Computed values

| Compound | System | Method | Remark | max. recoil energy (target C atoms) [eV] | max. recoil energy (target H atoms) [eV] |
|---|---|---|---|---|---|
| α-cristobalite SiO2(101) with 4.9 OCH3 per nm² | one impact of a neutral 50 eV Ar atom, incident along the normal, on a line that passes 2.00 Å from H 1.9 Å above the top and 1.51 Å from H 0.6 Å above the top, slab at 0 K | r²SCAN molecular dynamics | one trajectory, not a mean | 0.50 | 4.40 |